CaPbSn2O6 [Amm2] by PBE -> formation energy per atom -1.75 eV atom⁻¹
Ta3SbN4O4 [Cm] by CHGNet 0.3.0 (machine-learned potential) (remark: without LO-TO splitting) -> highest-frequency Γ mode without LO–TO splitting 866 1/cm